Calculated properties

DFT-r2SCAN gives MgCdSi2P4(100) (I-4, no. 82) a surface energy γ of 1.19 J/m^2.
a calculation of effective masses (r²SCAN on HSE06's structure, without spin-orbit coupling) predicts that orthorhombic Ba2SiO4 (Pnma) has an energy of the lowest opposite-spin conduction state above the conduction band minimum of 0.00 eV, a splitting between the lowest and next conduction bands at the conduction band minimum of 0.20 eV, a closest approach in energy of the top valence band to the next lower band around the VBM of 0.00 eV, a smallest principal effective mass of holes of 1.61 m_e, a largest principal effective mass of holes of 22.99 m_e and an abs(Ev↑ − Ev↓) of 0.00 eV.
r²SCAN+rVV10 predicts that the (010) surface of Sr2Ga2O5 (Ima2) has an ionisation energy I at the semilocal level of 6.32 eV and a semi-local DFT electron affinity (EA) of 3.93 eV.
DFT-r2SCAN predicts that kagome Fe3Sn2 has an elongation of the Wulff shape of 1, a flatness of the equilibrium crystal shape of 1.06, a dominant facet family's share of the equilibrium crystal shape (ECS) area of 46 %, a Wulff-shape surface energy Σγ_hkl A_hkl/ΣA_hkl of 1.04 J/m^2, an E_form (5 nm NP) of 0.212 eV atom⁻¹ and a sphericity of the Wulff shape of 0.91.